CaLa2Ir(11-20) surface in R-3m, 4.1 Å slab by PET-OMAD-S (machine-learned potential) → specific surface energy 0.81 J m-2
CaTiF6 in Fm-3m, (001) surface, 12.3 Å film by PET-MAD-S 1.6 (machine-learned potential) → specific surface energy 0.37 J m-2
YHfPt4Ga2(11-20) surface in P-6m2, 10.7 Å slab by r2SCAN → specific surface energy 1.63 J m-2
LaCu2GaGe(100) surface in P4/nmm, 8.4 Å slab by LDA (remark: doubtful: it includes the strain energy of another functional's geometry) → specific surface energy 1.55 J m-2
Zr6CN2 in P-31m, (10-10) surface, 14.7 Å film by PBEsol → specific surface energy 2.08 J m-2
PdAgF4(100) surface in C2/m, 14.3 Å slab by PBEsol → specific surface energy 0.15 J m-2
Ba2PoMnO6 in Fm-3m, (110) surface, 5.8 Å film by r²SCAN+rVV10 (remark: not the ground state; doubtful: it includes the strain energy of another functional's geometry) → specific surface energy 1.13 J m-2
TiRhCu(110) surface in I4mm, 8.9 Å slab by PBEsol → specific surface energy 2.02 J m-2
ferruccite (NaBF4), (100) facet, 3.4 Å slab by r2SCAN → specific surface energy 0.19 J m-2
Sr3InAlSi2(010) surface in Imm2, 4.8 Å slab by HSE12s (remark: doubtful: it includes the strain energy of another functional's geometry) → specific surface energy 0.72 J m-2
Zr2TiGeO8(010) surface in Cmmm, 10.0 Å slab by HSE06 → specific surface energy 1.03 J m-2
Ba9In4(101) surface in I4/m, 5.4 Å slab by r2SCAN → specific surface energy 0.33 J m-2
Hf5Ru6Sn(001) surface in Immm, 20.4 Å slab by r²SCAN+SOC (remark: doubtful: it includes the strain energy of another functional's geometry) → specific surface energy 2.76 J m-2
LaCu2SnSb in P4/nmm, (110) surface, 8.8 Å film by LDA (remark: doubtful: it includes the strain energy of another functional's geometry) → specific surface energy 1.05 J m-2
CsHgBrI2(010) surface in P21/m, 10.1 Å slab by LDA (remark: doubtful: it includes the strain energy of another functional's geometry) → specific surface energy 0.11 J m-2
In4AlN5(100) surface in I-4m2, 6.9 Å slab by HSE06 (remark: doubtful: the cells may differ in a second way, such as a distortion that only some of them made, so their differences needn't come from the stated change) → specific surface energy 1.56 J m-2
Cr3Ru in P4/mmm, (110) surface, 8.0 Å film by TM (remark: doubtful: it includes the strain energy of another functional's geometry) → specific surface energy 3.27 J m-2
AgSbS2 in P2/c, (010) surface, 11.4 Å film by PBEsol → specific surface energy 0.26 J m-2
Sc6RhAs2 in P-62m, (10-10) surface, 12.7 Å film by r²SCAN+SOC (remark: doubtful: it includes the strain energy of another functional's geometry) → specific surface energy 0.92 J m-2
Cs4HgP2(11-20) surface in R-3m, 12.2 Å slab by r2SCAN → specific surface energy 0.23 J m-2
KTiS2(11-20) surface in R3m, 5.3 Å slab by PET-OMAD-S (machine-learned potential) → specific surface energy 0.48 J m-2
Ta4NbMo5 in P4/mmm, (110) surface, 9.0 Å film by HSE06 (remark: doubtful: it includes the strain energy of another functional's geometry) → specific surface energy 2.93 J m-2
Hf2C(110) surface in Fd-3m, 8.1 Å slab by HSE06 (remark: doubtful: it includes the strain energy of another functional's geometry) → specific surface energy 3.13 J m-2
Nb6MoRu in I4/mmm, (100) surface, 4.5 Å film by r2SCAN → specific surface energy 2.52 J m-2
Pb2CdS3 in Immm, (001) surface, 18.2 Å film by LAK (remark: doubtful: it includes the strain energy of another functional's geometry) → specific surface energy 0.38 J m-2
InSbTe2(10-10) surface in R-3m, 5.1 Å slab by PBEsol → specific surface energy 0.33 J m-2
MgIr2In in Fm-3m, (110) surface, 11.1 Å film by HISS (remark: doubtful: it includes the strain energy of another functional's geometry) → specific surface energy 2.01 J m-2
TaNbC(11-20) surface in P3m1, 4.7 Å slab by optB86b-vdW (remark: doubtful: it includes the strain energy of another functional's geometry) → specific surface energy 3.51 J m-2
Ga4NAs2Sb in I-42m, (100) surface, 11.0 Å film by PBEsol → specific surface energy 0.95 J m-2
Mg2Si(10-10) surface in P-62m, 18.2 Å slab by HSE06 (remark: doubtful: it includes the strain energy of another functional's geometry) → specific surface energy 0.93 J m-2
CaY2Ru(110) surface in P4/mmm, 9.6 Å slab by PET-MAD-S 1.6 (machine-learned potential) → specific surface energy 0.88 J m-2
CaHOF(100) surface in Pmn21, 5.3 Å slab by PBEsol → specific surface energy 0.86 J m-2